DFT results

With r2SCAN, we obtain for the (11-20) surface of SrCdSnH2 (P3m1) (9.5 Å film) a VBM depth below vacuum of 4.33 eV.

Calculations on a (110)-oriented surface of chalcopyrite AgInTe2 (9.1 Å slab) with r2SCAN yield a VBM depth below vacuum of 5.40 eV.

With r2SCAN, we obtain for a (100)-oriented surface of orthorhombic C1 Cs1 N1 S1 (#62) (4.0 Å slab) a VBM depth below vacuum of 6.07 eV.

With HSE06@PBE, we obtain for a sheet of Ga8Se5S3 (remark: doubtful) a VBM depth below vacuum of 6.41 eV.